| Compound | Space group | Theory | Remark | Bulk modulus [GPa] |
|---|---|---|---|---|
| TaTi₂MoP₄ | Pmm2, no. 25 | PBEsol | - | 178 |
| MgPdZn | Amm2, no. 38 | PET-MAD-S 1.6 (machine-learned potential) | - | 90 |
| Ta₂Mo₂S₇Se | P3m1, no. 156 | rVV10 | - | 55 |
| Al2Ir | C2/m | PBEsol | - | 153 |
| AgZnInSeS₂ | P1, no. 1 | SevenNet-0+D3(BJ) (machine-learned potential) | - | 58 |
| SrPtO₃ | Cmcm, no. 63 | r2SCAN | - | 163 |
| RbZnAlBr₆ | P312, no. 149 | PET-OMAD-S (machine-learned potential) | - | 17 |
| CaFe₃ZnAl | P2/m, no. 10 | PET-OMat-S (machine-learned potential) | - | 79 |
| IrRhCdIn | F-43m, no. 216 | PET-OMat-S (machine-learned potential) | - | 155 |
| LaCoNiAs₂ | I-4m2, no. 119 | HSE06 | doubtful | 96 |
| RbAuS₂ | P4/mbm, no. 127 | SevenNet-l3i5 (machine-learned potential) | - | 22 |
| LaYPtGe | Amm2, no. 38 | PET-MAD-S 1.6 (machine-learned potential) | - | 73 |
| HfCuNi₃Zn | R3m, no. 160 | PET-OMat-S (machine-learned potential) | - | 157 |
| V₅Al | P4/mmm, no. 123 | PET-OMat-S (machine-learned potential) | - | 157 |
| V4ZnSnC2 | P-6m2 | PBEsol | - | 170 |
| In₂AlAs₃ | C222₁, no. 20 | PBEsol | - | 61 |